We ran WC on Al2PSb in No. 115 (+0.75% [001] uniaxial strain) and found that its mh* (harmonic average over directions) is 0.234 m₀.

When BN in No. 216 is calculated with RPBE, the mh* (harmonic average over directions) is 0.522 m₀.

We ran DFT-LDA on Ga2AlP2N in No. 119 and found that its mh* (harmonic average over directions) is 0.258 m₀.

We ran optB88-vdW on NaNbS2 in No. 194 (-1.5% [0001] uniaxial strain, lateral dimensions fixed) and found that its mh* (harmonic average over directions) is 0.633 m₀.